Computed values

At the PBEsol level, a free-standing 2D crystal of VS₂ (two layers, turned 180°, S over a hollow) shows a density of states N(E) averaged over approximately E_F ± 0.2 eV of 0.704 states/eV per atom, a spin polarization P close to the Fermi level of -16.21 % and a highest spin moment of any atom of 0.503 μB.

According to PBEsol, a sheet of TaS2 (two layers, turned 180°, S over a hollow) has a density of states N(E) averaged over approximately E_F ± 0.2 eV of 0.723 states/eV per atom.

According to MS2, a sheet of HfSTe (two layers, parallel, Te over S) has a density of states N(E) averaged over approximately E_F ± 0.2 eV of 0.199 states/eV per atom.

According to r2SCAN+D3(BJ), a free-standing 2D crystal of TiSe₂ (two layers, parallel, Se over a deeper Se) has a density of states N(E) averaged over approximately E_F ± 0.2 eV of 0.232 states/eV per atom and a bilayer binding energy of 0.401 J/m2.

According to LDA, a free-standing 2D crystal of FeI₂ (two layers, parallel, I over I) has a density of states N(E) averaged over approximately E_F ± 0.2 eV of 1.293 states/eV per atom, a spin polarization P close to the Fermi level of -95.05 % and a highest spin moment of any atom of 3.377 μB.

According to LDA, a free-standing 2D crystal of TiSSe (two layers, parallel, Se over S) has a density of states N(E) averaged over approximately E_F ± 0.2 eV of 0.260 states/eV per atom.

According to PBE, a free-standing 2D crystal of HfSeTe (two layers, parallel, Te over Te) has a density of states N(E) averaged over approximately E_F ± 0.2 eV of 0.215 states/eV per atom.

At the LDA level, a sheet of TiSeTe (two layers, parallel, Se over Se) shows a density of states N(E) averaged over approximately E_F ± 0.2 eV of 0.433 states/eV per atom and a bilayer binding energy of 0.275 J/m2.

At the PBEsol level, a free-standing 2D crystal of IrO₂ (two layers, parallel, O over O) shows a density of states N(E) averaged over approximately E_F ± 0.2 eV of 0.829 states/eV per atom.

At the r2SCAN+rVV10 level, a sheet of TaSe2 (two layers, turned 180°, Se over a hollow) shows a density of states N(E) averaged over approximately E_F ± 0.2 eV of 0.759 states/eV per atom and a bilayer binding energy of 0.343 J/m2.

According to LDA, a free-standing 2D crystal of CrPI (two layers, parallel, P over Cr) has a density of states N(E) averaged over approximately E_F ± 0.2 eV of 0.648 states/eV per atom, a spin polarization P close to the Fermi level of 67.04 %, a highest spin moment of any atom of 2.063 μB and a bilayer binding energy of 0.527 J/m2.

According to rev-vdW-DF2, a free-standing 2D crystal of B₂CTe (two layers, turned 180°, B over B) has a density of states N(E) averaged over approximately E_F ± 0.2 eV of 0.225 states/eV per atom and a bilayer binding energy of 0.597 J/m2.

At the revPBE+D3(BJ) level, a sheet of SnSeTe shows a density of states N(E) averaged over approximately E_F ± 0.2 eV of 0.385 states/eV per atom.

At the r2SCAN+D3(BJ) level, a free-standing 2D crystal of In₂Te₃ (two layers, parallel, Te over In) shows a density of states N(E) averaged over approximately E_F ± 0.2 eV of 0.435 states/eV per atom.

At the PBEsol level, a free-standing 2D crystal of ZrCl (two layers, parallel, Cl over Cl) (remark: doubtful) shows a density of states N(E) averaged over approximately E_F ± 0.2 eV of 0.251 states/eV per atom.

According to rev-vdW-DF2, a free-standing 2D crystal of CoI₂ (two layers, turned 180°, I over I) has a density of states N(E) averaged over approximately E_F ± 0.2 eV of 0.805 states/eV per atom, a spin polarization P close to the Fermi level of 98.33 %, a highest spin moment of any atom of 0.902 μB and a bilayer binding energy of 0.210 J/m2.

At the PBE+D3(BJ) level, a free-standing 2D crystal of NbSe₂ (two layers, turned 180°, Se over a hollow) shows a density of states N(E) averaged over approximately E_F ± 0.2 eV of 0.861 states/eV per atom and a bilayer binding energy of 0.619 J/m2.

At the vdW-DF-cx level, a free-standing 2D crystal of NbS₂ (two layers, turned 180°, S over a hollow) shows a density of states N(E) averaged over approximately E_F ± 0.2 eV of 0.821 states/eV per atom.

According to PBE+D3(BJ), a free-standing 2D crystal of CuAl₂S₄ (two layers, parallel, S over Cu) has a density of states N(E) averaged over approximately E_F ± 0.2 eV of 0.306 states/eV per atom and a bilayer binding energy of 0.780 J/m2.

According to rev-vdW-DF2, a free-standing 2D crystal of NbNI has a density of states N(E) averaged over approximately E_F ± 0.2 eV of 0.554 states/eV per atom.

According to PBE+D3(BJ), a free-standing 2D crystal of TiS₂ (two layers, turned 180°, S over Ti) has a density of states N(E) averaged over approximately E_F ± 0.2 eV of 0.147 states/eV per atom and a bilayer binding energy of 0.451 J/m2.

At the r2SCAN+D3(BJ) level, a sheet of CoO2 shows a density of states N(E) averaged over approximately E_F ± 0.2 eV of 0.656 states/eV per atom, a spin polarization P close to the Fermi level of -99.97 % and a highest spin moment of any atom of 0.732 μB.

According to LDA, a sheet of TaSTe (two layers, parallel, S over S) has a density of states N(E) averaged over approximately E_F ± 0.2 eV of 0.653 states/eV per atom.

At the LDA level, a free-standing 2D crystal of MgSiS₃ (two layers, parallel, S over Si) shows a density of states N(E) averaged over approximately E_F ± 0.2 eV of 0.322 states/eV per atom.